Simulation summary

One impact of a neutral 6.8 eV Xe atom on bare Pt(111) (incident at 45° from the normal, on a line that passes 1.72 Å from Pt at the top and 1.99 Å from Pt at the top, slab at 0 K, depths below the host's highest atom, negative above it) was studied in r2SCAN molecular dynamics (remark: one trajectory, not a mean), where its depth of the projectile (at 1.3 fs) equals -4.31 Å, its depth of the projectile (at 24 fs) equals -3.80 Å, its depth of the projectile (at 44.4 fs) equals -3.33 Å, its depth of the projectile (at 64.9 fs) equals -2.87 Å, its depth of the projectile (at 85.7 fs) equals -2.42 Å and its depth of the projectile (at 108.5 fs) equals -2.05 Å.

Within r2SCAN+rVV10, the reaction O-H* + SiPh(OMe)3 → O-SiPh(OMe)2* + MeOH (first ligand exchange) on hydroxylated α-Al2O3(0001) surface (15.3 bridging OH nm⁻²) (surface cell area 1.37 nm²) (remark: not checked against measurements) is found to have an adsorption energy before reaction (negative if bound) of -1.14 eV, a reaction energy (from the separated reactants to the separated products) of -0.53 eV, a reaction energy (from the separated reactants to the separated products, at the best site found) of -0.74 eV, a reaction energy (from the separated reactants to the adsorbed products, before desorption) of -1.32 eV and a desorption energy of the gaseous product of 0.79 eV.

Within ωB97M-V//ωB97X-D3(BJ), the gas-phase dissociative electron attachment e⁻ + α-terpinene → C10H15⁻ (SMILES C[C](C)C1=CC=C(C)CC1) + H (parent molecule: 1-isopropyl-4-methyl-1,3-cyclohexadiene) (remark: not checked against measurements) is found to have a thermochemical threshold energy at 0 K of 2.77 eV.

Pca2₁ HfO2 with 6.25% Ce on the cation sites ((111) film, εxx = εyy = -3%, single SQS cell (Hf30Ce2O64)) was studied in DFT (LDA) (remark: not checked against measurements), where its calculated band gap (counting any defect levels) equals 2.27 eV.

Within LAK on r2SCAN geometries, an In atom (neighbours O at 2.03, 2.09, 2.14, 2.19 and 2.34 Å; H at 2.29 Å; nearest metal Ga at 2.99 Å; 2.29 Å from the defect) at interstitial H (charge 0; as H on metal; nearest metals In at 2.3 Å, Ga at 3.1 Å, In at 3.1 Å, Zn at 3.2 Å and In at 3.2 Å) in amorphous InGaZnO4 of low density (5.24 g/cm³) (remark: a learned potential made the glass; the isotropic part lacks core polarization; this form is never the stable one in HSE06) is found to have an isotropic ¹¹⁵In hyperfine coupling of -257 MHz, a principal ¹¹⁵In hyperfine value (smallest in size) of -236 MHz, a principal ¹¹⁵In hyperfine value (middle in size) of -266 MHz and a principal ¹¹⁵In hyperfine value (largest in size) of -267 MHz.

the gas-phase protolysis Ir(EtCp)(chd) + HCl → Ir(chd)Cl + EtCpH (EtCpH: 1-ethylcyclopentadiene, chd: 1,3-cyclohexadiene) was studied in PBE0-D3(BJ)//ωB97X-D3(BJ) (remark: the same calculation in ωB97M-V missed its lab check on activation energies; the saddle lies below the separated products), where its activation enthalpy at 298 K (from separated reactants, singlet path) equals 101.8 kJ/mol.

the reaction of adsorbed Mo(NH)Cl4 with adsorbed H to produce adsorbed Mo(NH)Cl3 and HCl on the Mo/N-terminated (001) surface of β-Mo2N was studied in rev-vdW-DF2 (remark: this method missed its lab check; close to its periodic image, so may depend on the cell's size; only an estimate, as no saddle converged), where its activation barrier from the separately adsorbed reactants equals 3.09 eV.

w-Al0.917Sc0.042Y0.042N with a 180° domain wall on (11-20) (armchair IDB, one randomly generated alloy supercell, N = 240 sites) was studied in PBEsol on r2SCAN+rVV10 geometries (remark: not checked against measurements), where its wall energy equals 246 mJ/m² and its mean barrier for the wall to move one step, held flat equals 254 mJ/m².

Within RPBE on rescaled rev-vdW-DF2 geometries, a single Pt_Si defect 5.3 Å beneath the Si-terminated ZrSi2(021) surface (axes c < a < b) (remark: the same calculation in rev-vdW-DF2 missed its lab check on pure metals) is found to have a substitution energy (Pt taken from solid Pt, Si returned to solid Si) of -0.14 eV.

(cyclopentadienyl)tris(dimethylamido)hafnium adsorbed on a full inhibitor layer of methanethiol (bound by MeSH + OH* → CH3S* + H2O; 3.3 per nm²) on amorphous HfO2 with 6.7×10¹⁴ OH/cm² (1.19 nm² surface unit cell) was studied in ωB97M-V//r2SCAN+rVV10 (remark: not checked against measurements; one patch of a glass that a learned potential made), where its molecular adsorption energy (negative if bound) equals -1.17 eV.

A C atom (in C10H24MoN3; bonded to 3 H and N; one of 2 alike) of the adsorbed product of the step O-H* + Mo(NtBu)2(NMe2)2 → O-Mo(NtBu)2(NMe2)* + HNMe2 on α-cristobalite SiO2(101) surface with 4.9 single silanol groups per nm² (surface coverage 0.61 nm⁻²) was studied in r2SCAN ΔSCF on r2SCAN+rVV10 geometries (remark: its lab check passed, but had no case like this; the product may have lower forms), where its core-level C 1s binding energy (from the vacuum level of the adsorbate-free surface, calibrated to one measured line) equals 291.23 eV.

Within DFT-r2SCAN, interstitial H near the interface of amorphous HfO2 on amorphous InGa3Zn2O8 (1.2 Å into the amorphous InGa3Zn2O8 from interface 2, bonded to 1 O at charge +1, bonded to 2 Zn at charge -1, Fermi level at the VBM of amorphous InGa3Zn2O8, against H2 molecules) (remark: one site in one model; not checked against measurements) is found to have a formation energy (charge +1) of -2.26 eV.

A free-standing 0.51 nm thick (10-10) film of TaN (P-6m2) (4 atomic layers, unlike faces with the top one Ta-terminated, 300 K, current along [0001], by projection on atomic spheres) was studied in DFT-r2SCAN (remark: a lower magnetic state may have been missed), where its share of the ballistic conductance (layer 1 from the top, Ta) equals 76.5 %, its share of the ballistic conductance (layer 2 from the top, N) equals 7.6 %, its share of the ballistic conductance (layer 3 from the top, Ta) equals 12.1 % and its share of the ballistic conductance (layer 4 from the top, N) equals 3.7 %.

Within optB88-vdW//rev-vdW-DF2, the reaction Cu(acac)2* → Cu(acac)* + acac* on Al-terminated θ-CuAl2(001) precovered with 3.8 CH3 per nm² (1.83 nm² cell, acac: acetylacetonate) (remark: the same calculation in rev-vdW-DF2 missed its lab check on clean surfaces' barriers; the barrier may be far too high, as the path may not begin at the reactant's lowest pose; the surface itself rearranges; the layer rearranges into a higher form than its reference, and a lower one may exist; the search may have missed a lower arrangement of the layer; an earlier saddle may be higher) is found to have an energy of the transition state relative to the gas-phase reactant of -4.38 eV.

Within HISS + transition-state theory with r2SCAN prefactors, hydrogen-occupied oxygen vacancy (one H) in a-In-Ga-Zn-O, metal atomic ratio In:Ga:Zn = 1:1:4 (site-averaged) (remark: a learned potential made the glass; not checked against measurements; in r2SCAN it would probably ionise first at some sites) is found to have a log10 of the lowest-barrier hop's rate per second (charge +1, H moves among the metals, at 100 °C) of -12.8, a log10 of the lowest-barrier hop's rate per second (charge +1, H moves among the metals, at 250 °C) of -5.4 and a log10 of the lowest-barrier hop's rate per second (charge +1, H moves among the metals, at 400 °C) of -1.2.

Within DD-r2SCAN, a phosphorus monovacancy in InP (total spin moment of 0 μB in the +1 charge state and 1 μB in the 0 charge state) (remark: one charge is never the lowest (negative U); such values missed their lab check) is found to have a vertical photoionization energy (electron release from charge 0) of 0.65 eV and a vertical emission energy if radiative (hole capture at charge 0) of 0.83 eV.